Calculated properties

Within r2SCAN, a silicon-on-hafnium substitution paired with hydrogen in an interstitial position (Si_Hf–H_i) in ferroelectric orthorhombic hafnium oxide (charge +1, C1 symmetry, local vibrational mode: the 2nd highest of 2, a bend or wag of H across its bond to O) is found to have a vibrational frequency in the harmonic approximation of 1211 cm⁻¹, a wavenumber ν̃ in the harmonic approximation for ²H on the defect's H site of 892 cm⁻¹ and a harmonic wavenumber after ¹⁶O → ¹⁸O isotopic substitution of one oxygen atom 0.98 Å from the defect's hydrogen of 1207 cm⁻¹. Within RPBE at r2SCAN's lattice, interstitial silicon (Si_i) in silicon (charge -1, C2v symmetry, local vibrational mode: the only one, mainly a stretch of Si-Si) is found to have a harmonic mode frequency ω (64-site supercell, Brillouin zone sampled at one point) of 538 cm⁻¹. The band of the umbrella of CH3 bonded to O (3 modes per cell) at the reacting site after the step O-H* + Hf(OMe)4 → O-Hf(OMe)3* + MeOH on α-cristobalite SiO2(101) surface with 4.9 single silanol groups per nm² (cell covering 1.6 square nanometres) was studied in rev-vdW-DF2 (remark: such values missed their lab check in r2SCAN+rVV10; the product may have lower forms), where its intensity-weighted mean harmonic frequency equals 1428 cm⁻¹. Within ωB97X-D3(BJ), gaseous TeO2Br⁺ (singlet, rearranged, cation of: bromodioxotellurium) is found to have a harmonic frequency 1 of 6 (lowest to highest) of 164 cm⁻¹, a harmonic frequency 2 of 6 (lowest to highest) of 212 cm⁻¹, a harmonic frequency 3 of 6 (lowest to highest) of 327 cm⁻¹, a harmonic frequency 4 of 6 (lowest to highest) of 576 cm⁻¹, a harmonic frequency 5 of 6 (lowest to highest) of 691 cm⁻¹ and a harmonic frequency 6 of 6 (lowest to highest) of 957 cm⁻¹. The band of the O-H stretch of OH bonded to Ga (one mode per cell) at the reacting site after the step H2O(g) → OH* + H* (at an adatom and the nearest rest atom (bare Ga and bare Ga)) on clean GaN(0001)-2×2 with Ga adatoms (1.0 nm² cell) was studied in r2SCAN+rVV10 (remark: the product may have lower forms), where its vibrational frequency in the harmonic approximation equals 3762 cm⁻¹, its anharmonic frequency (Morse estimate) equals 3570 cm⁻¹ and its vibrational wavenumber in the harmonic approximation with hydrogen exchanged for deuterium equals 2738 cm⁻¹. Within RPBE at r2SCAN's lattice, a carbon-on-aluminum substitution paired with an aluminum vacancy (CAl–VAl) in sapphire (alumina) (charge -2, C3 symmetry, local vibrational mode: the highest of 2, 2-fold degenerate) (remark: its lab check passed, but had no case like this) is found to have a vibrational frequency in the harmonic approximation of 1458 cm⁻¹. Within HSE06 at r2SCAN's lattice, a boron-on-beryllium substitution paired with hydrogen in an interstitial position (B_Be–H_i) in α-beryllium oxide (charge -2, C1 symmetry, local vibrational mode: the highest of 3, mainly a stretch of B-H) is found to have a vibrational frequency in the harmonic approximation of 3003 cm⁻¹. gaseous Cu(N2)⁻ (singlet, anion of: (dinitrogen)copper) was studied in ωB97X-D3(BJ), where its harmonic frequency 1 of 3 (lowest to highest) equals 18 cm⁻¹, its harmonic frequency 2 of 3 (lowest to highest) equals 59 cm⁻¹ and its harmonic frequency 3 of 3 (lowest to highest) equals 2496 cm⁻¹. Within HSE06 at r2SCAN's lattice, a gallium-on-silicon substitution paired with hydrogen in an interstitial position (Ga_Si–H_i) in zinc-blende Si0.5Ge0.5 (an ordered alloy, charge 0, Cs symmetry, local vibrational mode: the highest of 4 found about its light atoms, mainly a stretch of Ge-H) (remark: rough, as the stretch pulls hard on its neighbours) is found to have a harmonic mode frequency ω (64-site supercell, Brillouin zone sampled at one point) of 2047 cm⁻¹. Within PBEsol, the band of the Si-H stretch of SiH bonded to three C (one mode per cell) at the reacting site before the step H* + H* → H2(g) (at an atom of a step's edge and the lower terrace's nearest (C-H and Si-H); with very narrow terraces) on hydrogen-terminated 4H-SiC(0001) surface with bilayer-high steps (cell covering 2.6 square nanometres) is found to have a vibrational frequency in the harmonic approximation of 2095 cm⁻¹. A lithium-on-zinc substitution paired with a nitrogen-on-oxygen substitution (LiZn–NO) in zinc oxide (charge -1, C3v symmetry, local vibrational mode: the 3rd highest of 4, degenerate, in a phonon gap) was studied in PBEsol at r2SCAN's lattice (remark: its lab check passed, but had no case like this), where its vibrational frequency in the harmonic approximation equals 329 cm⁻¹. gaseous ScH2⁻ (singlet, anion of: scandium dihydride) was studied in ωB97X-D3(BJ), where its harmonic frequency 1 of 3 (lowest to highest) equals 428 cm⁻¹, its harmonic frequency 2 of 3 (lowest to highest) equals 1262 cm⁻¹ and its harmonic frequency 3 of 3 (lowest to highest) equals 1286 cm⁻¹.